Formula	System	Method	Remark	Isotropic ⁶⁷Zn hyperfine coupling (mean over 5 sites where that is Zn) [MHz]	Isotropic ⁶⁷Zn hyperfine coupling (lowest of 5 sites where that is Zn) [MHz]	Isotropic ⁶⁷Zn hyperfine coupling (highest of 5 sites where that is Zn) [MHz]	Scatter (1σ) of the isotropic ⁶⁷Zn hyperfine coupling (over 5 sites where that is Zn) [MHz]
non-crystalline InGaZnO<sub>4</sub>	metal with the most spin at an O vacancy holding two H (charge +1; with a neutral H atom or a hole on O)	DFT-r2SCAN	not checked against measurements; a learned potential made the glass; the isotropic part lacks core polarization; such forms are almost never the stable ones; some sites aren't minima in HSE06; most sites ionize in HSE06	-61.0	-83.0	-51.0	14